Calculated properties

formula	symmetry	method	B$_{0}$ [GPa]
Br$_{3}$H$_{2}$ITl$_{2}$	No. 42	DFT-PBEsol	16